DFT results

CrRh5As (space group P4/mmm) by r2SCAN → Fermi-level DOS projected onto Cr 3d orbitals (per eV per Cr atom) 0.75, Fermi-level DOS projected onto Rh 4d orbitals (per eV per Rh atom) 0.87, Fermi-level DOS projected onto As 4s orbitals (per eV per As atom) 0.017, Fermi-level DOS projected onto As 4p orbitals (per eV per As atom) 0.14